Calculated properties

Formula  Symmetry  Case  Theory  Remark  Result  experimental value
CuSnO2  -  ultrathin sheet  PBE+D3(BJ)  doubtful  density of electronic states g(E) within roughly 0.2 eV on either side of the Fermi level 0.240 states/eV per atom  -
monoclinic Li2TiO3  C2/c  -  DFT-HSE06  -  computed direct band gap 3.983 eV  -
trigonal Mn2Tl3V3O14  P31m  -  DFT-r2SCAN  -  net magnetic moment μ 0.18 Bohr magnetons per atom  -
27R-SiC  R3m  (0001) plane strained biaxially by +1%  GFN1-xTB (tight binding)  -  effective mass of electrons 0.59 mₑ  unstrained SiC (alpha, wurtzite, P63mc): electron mass = 0.6 m_e (300 K)
hexagonal CrNbS4  P-6m2  -  rVV10  doubtful  a 3.241 angstrom; cell parameter along the c axis 12.13 angstrom; volumetric mass density 4.108 g/cm³; mean nearest-neighbour distance 2.417 angstrom; minimum distance from S to its nearest neighbors 2.359 angstrom; longest S bond length in the first coordination shell 2.475 angstrom  -
monoclinic PdPtGeSi  Pm  (001) plane strained biaxially by -2%  DFT-PBEsol  -  a 5.530 angstrom; b-axis lattice constant 3.521 angstrom; cell parameter along the c axis 6.212 angstrom; volumetric mass density 11.04 g/cm³; mean nearest-neighbour distance 2.438 angstrom; minimum distance from Pt to its nearest neighbors 2.401 angstrom  -
cubic PdCuNiSn  F-43m  at p = 5 GPa  DFT-PBEsol  -  average volume per atom 13.8 Å3/atom  -
10H-ZnS  P63mc  -0.5% [11-20] uniaxial strain  DFT-r2SCAN  -  a 3.810 angstrom; cell parameter along the c axis 31.14 angstrom; volumetric mass density 4.147 g/cm³; mean nearest-neighbour distance 2.330 angstrom; minimum distance from S to its nearest neighbors 2.329 angstrom; longest S bond length in the first coordination shell 2.337 angstrom  unstrained ZnS (wurtzite 10H, P63mc): a = 3.824, c = 31.2 Å; unstrained ZnS (wurtzite, P63mc): density = 4 g/cm³